Compound & Symmetry & Theory & Remark & net magnetization [Bohr magnetons per atom] \\
\hline
perovskite ZnGeO$_3$ & Pnma & r2SCAN meta-GGA & - & 0.0 \\
In2 Pd3 S2 & R-3m & r2SCAN meta-GGA & - & 0.0 \\
Co1 Er1 H6 & R-3m & r2SCAN meta-GGA & 4f moments left out & 0.0 \\
K4Pd & Cmcm & r2SCAN+rVV10 & - & 0.0 \\
Al7 Co1 Cu2 & I4/mmm & r2SCAN meta-GGA & - & 0.0 \\
Ag1 Al1 Mg2 Te4 & Pmn2$_1$ & HSE06+D3 & - & 0.0 \\
Mg3In2GaAs3Se3 & Pm & r2SCAN meta-GGA & - & 0.0 \\
Al2 C2 Ca1 & P-3m1 & r2SCAN meta-GGA & - & 0.0 \\
Cu2 Li1 Pt2 & R-3m & r2SCAN meta-GGA & - & 0.0 \\
O4 Pt3 Zn1 & P-43n & r2SCAN meta-GGA & - & 0.0 \\
I2 In2 Mg1 Se2 & R-3m & r2SCAN+rVV10 & - & 0.0 \\
Au3 Br1 Cs2 & P-3m1 & rev-vdW-DF2 & - & 0.0 \\
O4 Sn1 Sr2 & Pbam & r2SCAN meta-GGA & - & 0.0 \\
Ag2 S4 Sn1 Zn1 & Pm & r2SCAN+rVV10 & - & 0.0 \\
LiHfZrRh2CuSn2 & R3m & r2SCAN+rVV10 & - & 0.0 \\
Ba2 Ga1 Nb1 O6 & Fm-3m & r2SCAN meta-GGA & - & 0.0 \\